Calculated properties

1. Hf6RuSb2 (P-62m, hexagonal): r²SCAN ΔH_f -0.55 eV/atom
2. Mg2TiO3 (R3m): r²SCAN calculated E_g (direct) 1.74 eV
3. Zn16TcP7N24 (Pm, monoclinic): r2SCANh average volume per atom 10.6 Å^3/atom
4. Cs2SbOF5 (Cm): r2SCAN+rVV10 density 4.94 g/cm^3, energy above the convex hull of competing phases -8 meV/atom, cohesion energy 4.01 eV/atom